{"compound": "Mn5TaW2O12", "space_group": "P1", "method": "r²SCAN+U", "energy of formation [eV per atom]": -2.21}
{"compound": "TcAu2Tl5", "space_group": "P321", "method": "r2SCAN meta-GGA", "energy of formation [eV per atom]": 0.03}
{"compound": "YNbO3", "space_group": "Pbcm", "method": "r2SCAN meta-GGA", "energy of formation [eV per atom]": -3.32}
{"compound": "Ba2MoSnAs4", "space_group": "Cm", "method": "r2SCAN meta-GGA", "energy of formation [eV per atom]": -0.66}
{"compound": "needle-like strontium hafnium selenide", "method": "r²SCAN+rVV10", "energy of formation [eV per atom]": -1.88}
{"compound": "CuCoScF7", "space_group": "P1", "method": "r²SCAN+U", "energy of formation [eV per atom]": -2.95}
{"compound": "Tutton's salt Rb2Ni(SO4)2·6H2O", "method": "r2SCAN meta-GGA", "energy of formation [eV per atom]": -1.36}
{"compound": "rubidium hexafluorogermanate", "space_group": "Immm", "method": "r2SCAN meta-GGA", "energy of formation [eV per atom]": -2.86}
{"compound": "quicklime", "space_group": "F-43m", "method": "r2SCAN meta-GGA", "energy of formation [eV per atom]": -2.97, "measured": "CaO (lime, Fm-3m): formation enthalpy -635.09 kJ/mol (298 K, calorimetry)"}
{"compound": "Zn2CoF6", "space_group": "P42/mnm", "method": "r²SCAN+U", "energy of formation [eV per atom]": -2.52}
{"compound": "Y2MnFeCo2Si4", "space_group": "P-4m2", "method": "r2SCAN meta-GGA", "energy of formation [eV per atom]": -0.68}
{"compound": "BiCu4O3", "space_group": "P-1", "method": "r²SCAN+rVV10", "energy of formation [eV per atom]": -0.65}
{"compound": "Pt2VO7", "space_group": "Cc", "system": "no spin", "method": "r²SCAN+rVV10", "energy of formation [eV per atom]": -1.22}
{"compound": "YIF8", "space_group": "P-1", "method": "r²SCAN+rVV10", "energy of formation [eV per atom]": -2.82}
{"compound": "EuTa2S6", "space_group": "I4/mmm", "method": "r2SCAN meta-GGA", "energy of formation [eV per atom]": -1.23}
{"compound": "HfNbCu2", "space_group": "Pccm", "method": "r2SCAN meta-GGA", "energy of formation [eV per atom]": -0.09}
{"compound": "IrWSe5", "space_group": "P-1", "method": "r²SCAN+rVV10", "energy of formation [eV per atom]": -0.40}
{"compound": "LaAl4", "space_group": "I4/mmm", "method": "r2SCAN meta-GGA", "energy of formation [eV per atom]": -0.38, "measured": "LaAl4 (β'): formation enthalpy -176 kJ/mol"}
{"compound": "Hg4Se3IF", "space_group": "P-43m", "method": "r²SCAN+rVV10", "energy of formation [eV per atom]": -0.45}
{"compound": "LiBeN", "space_group": "F-43m", "method": "r2SCAN meta-GGA", "energy of formation [eV per atom]": -0.83}
{"compound": "Mo2SiO6", "space_group": "P21/c", "method": "r2SCAN meta-GGA", "energy of formation [eV per atom]": -2.28}
{"compound": "Sc3Pt2In3", "space_group": "P-62m", "method": "r2SCAN meta-GGA", "energy of formation [eV per atom]": -0.96}
{"compound": "CuTaWO7", "space_group": "P-1", "method": "r²SCAN+rVV10", "energy of formation [eV per atom]": -2.14}
{"compound": "Cr3S4", "space_group": "I41/amd", "method": "r²SCAN+U", "energy of formation [eV per atom]": -0.86, "measured": "Cr3S4 (brezinaite, C2/m): formation enthalpy -599.2 kJ/mol (298.15 K)"}